ordered AuGa$_{0.25}$Al$_{0.75}$ (P4/mmm, tetragonal), in the unit cell of Rh$_{4}$GaAl$_{3}$ by HSE06 => D(E) averaged from about 0.2 eV below to about 0.2 eV above E$_{F}$ 0.260 states/eV per atom
LaZn (Imma, orthorhombic) by optB88-vdW => D(E) averaged from about 0.2 eV below to about 0.2 eV above E$_{F}$ 0.772 states/eV per atom, average band velocity magnitude at E$_{F}$ 4.083 10⁵ m/s
InNb$_{3}$Zn$_{2}$ (P4/mmm, tetragonal), in the unit cell of Hf$_{3}$Zn$_{2}$In by LDA => D(E) averaged from about 0.2 eV below to about 0.2 eV above E$_{F}$ 0.591 states/eV per atom
AlB2-type B$_{2}$Sc by PBEsol => D(E) averaged from about 0.2 eV below to about 0.2 eV above E$_{F}$ 0.307 states/eV per atom, average band velocity magnitude at E$_{F}$ 6.094 10⁵ m/s
AgNi$_{4}$Sn (F$\bar{4}$3m, cubic), in the unit cell of AgCu$_{4}$Sn by HSE06 => D(E) averaged from about 0.2 eV below to about 0.2 eV above E$_{F}$ 0.674 states/eV per atom
Al$_{2}$Hg (Fm$\bar{3}$m, cubic), in the unit cell of AuAl$_{2}$ by LAK => D(E) averaged from about 0.2 eV below to about 0.2 eV above E$_{F}$ 0.191 states/eV per atom, average band velocity magnitude at E$_{F}$ 9.522 10⁵ m/s
GaIr$_{2}$LaTi (I$\bar{4}$m2, tetragonal) by LDA => D(E) averaged from about 0.2 eV below to about 0.2 eV above E$_{F}$ 0.855 states/eV per atom
AsBGa$_{3}$N$_{3}$ (P3m1, trigonal) by r2SCAN+SOC => D(E) averaged from about 0.2 eV below to about 0.2 eV above E$_{F}$ 0.110 states/eV per atom
BaCuZnAl (R3m) by LDA => D(E) averaged from about 0.2 eV below to about 0.2 eV above E$_{F}$ 0.579 states/eV per atom, average band velocity magnitude at E$_{F}$ 4.675 10⁵ m/s
InLuPd$_{4}$ (F$\bar{4}$3m, cubic), in the unit cell of LuCu$_{4}$In by HSE06 => D(E) averaged from about 0.2 eV below to about 0.2 eV above E$_{F}$ 0.401 states/eV per atom
HfPt$_{2}$TiW$_{2}$ (Imm2, orthorhombic) by HSE06 => D(E) averaged from about 0.2 eV below to about 0.2 eV above E$_{F}$ 0.595 states/eV per atom, VRH shear modulus G 83.34 GPa, aggregate Young's modulus Y (VRH) 222.7 GPa, polycrystalline Poisson's ratio ν (Hill average) 0.336, longitudinal sound velocity v$_{l}$ (polycrystalline) 4.602 km s⁻¹, transverse elastic wave velocity in the polycrystal 2.287 km s⁻¹
VP2 (P6/mmm) by SG4 => D(E) averaged from about 0.2 eV below to about 0.2 eV above E$_{F}$ 0.829 states/eV per atom, average band velocity magnitude at E$_{F}$ 4.762 10⁵ m/s
AuTi$_{2}$V$_{2}$ (I4/mmm, tetragonal) by LAK => D(E) averaged from about 0.2 eV below to about 0.2 eV above E$_{F}$ 1.047 states/eV per atom
Fe$_{6}$GeTl (P4/mmm, tetragonal) by AM05 => D(E) averaged from about 0.2 eV below to about 0.2 eV above E$_{F}$ 0.676 states/eV per atom, spin polarization around the Fermi energy -42.28 %, largest single-site spin moment (m$_{max}$) 2.446 μB
Al$_{4}$CdY (Immm, orthorhombic) by HSEsol+SOC => D(E) averaged from about 0.2 eV below to about 0.2 eV above E$_{F}$ 0.259 states/eV per atom
Au$_{2}$BiIn (Pm, monoclinic), at p = 8 GPa by HSEsol (remark: doubtful: it relaxed to a cell whose proportions differ from the given one's by over 8%) => D(E) averaged from about 0.2 eV below to about 0.2 eV above E$_{F}$ 0.321 states/eV per atom, average band velocity magnitude at E$_{F}$ 10.28 10⁵ m/s
CuSnY$_{2}$ (P4/mmm, tetragonal) by HSE06 => D(E) averaged from about 0.2 eV below to about 0.2 eV above E$_{F}$ 0.706 states/eV per atom, average band velocity magnitude at E$_{F}$ 3.457 10⁵ m/s, VRH shear modulus G 34.27 GPa, aggregate Young's modulus Y (VRH) 87.69 GPa, C$_{11}$ 109.5 GPa, C$_{12}$ 33.21 GPa
CrCuTe$_{4}$ (P2/m, monoclinic) by r2SCAN+rVV10 => D(E) averaged from about 0.2 eV below to about 0.2 eV above E$_{F}$ 0.303 states/eV per atom, spin polarization around the Fermi energy -20.31 %, largest single-site spin moment (m$_{max}$) 3.131 μB
CuIr (Pm$\bar{3}$m, cubic) by HSE06 => D(E) averaged from about 0.2 eV below to about 0.2 eV above E$_{F}$ 1.472 states/eV per atom, average band velocity magnitude at E$_{F}$ 3.850 10⁵ m/s
AlAsIn$_{3}$N$_{3}$ (Pm, monoclinic) by SOGGA11 => D(E) averaged from about 0.2 eV below to about 0.2 eV above E$_{F}$ 0.163 states/eV per atom
MgHf2Sn (P4/mmm) by HSE12s => D(E) averaged from about 0.2 eV below to about 0.2 eV above E$_{F}$ 0.605 states/eV per atom, average band velocity magnitude at E$_{F}$ 5.745 10⁵ m/s
BaPt4Mg (F-43m) by HSE12s+SOC => D(E) averaged from about 0.2 eV below to about 0.2 eV above E$_{F}$ 0.729 states/eV per atom
Ca2PtAu (Amm2) by HSEsol+SOC => D(E) averaged from about 0.2 eV below to about 0.2 eV above E$_{F}$ 0.330 states/eV per atom, average band velocity magnitude at E$_{F}$ 6.530 10⁵ m/s
BaCuSn (P63/mmc) by LDA (VWN) => D(E) averaged from about 0.2 eV below to about 0.2 eV above E$_{F}$ 0.842 states/eV per atom
orthorhombic CuO$_{2}$Sr, (010) biaxial strain, ε$_{∥}$ = -3%, ε$_{⊥}$ = 0 by optPBE-vdW (remark: doubtful: a missing or small moment may come from starting with too little spin, or none) => D(E) averaged from about 0.2 eV below to about 0.2 eV above E$_{F}$ 0.181 states/eV per atom
In$_{3}$Rh$_{2}$ (P$\bar{3}$m1, trigonal), at p = 8 GPa by HSE06 => D(E) averaged from about 0.2 eV below to about 0.2 eV above E$_{F}$ 0.495 states/eV per atom
GeRu$_{2}$Ta (Fm$\bar{3}$m, cubic) by TM => D(E) averaged from about 0.2 eV below to about 0.2 eV above E$_{F}$ 1.356 states/eV per atom, average band velocity magnitude at E$_{F}$ 1.948 10⁵ m/s
ZrIrRhNi (Pmmm) by PBEsol => D(E) averaged from about 0.2 eV below to about 0.2 eV above E$_{F}$ 0.929 states/eV per atom, average band velocity magnitude at E$_{F}$ 3.483 10⁵ m/s, VRH shear modulus G 117.9 GPa, aggregate Young's modulus Y (VRH) 303.9 GPa, polarization-averaged intraband plasma energy 5.212 eV, orientationally averaged ρλ figure of merit 8.078 10⁻¹⁶ Ω m²
Sn3PbSi2 (Imm2), +3.6% biaxial strain in the (100) plane by r²SCAN => D(E) averaged from about 0.2 eV below to about 0.2 eV above E$_{F}$ 0.142 states/eV per atom, E$_{strain}$ 22.95 meV atom⁻¹, mean in-plane normal stress in the tension-positive convention 2.960 GPa
IrSi$_{2}$ (Pnnm, orthorhombic) by r2SCAN+rVV10 => D(E) averaged from about 0.2 eV below to about 0.2 eV above E$_{F}$ 0.311 states/eV per atom
Hf3Te2 (I4/mmm), +4.5% uniaxial strain along [100] by PBEsol => D(E) averaged from about 0.2 eV below to about 0.2 eV above E$_{F}$ 0.495 states/eV per atom
PbSi2Ge2 (Cm) by SCAN => D(E) averaged from about 0.2 eV below to about 0.2 eV above E$_{F}$ 0.052 states/eV per atom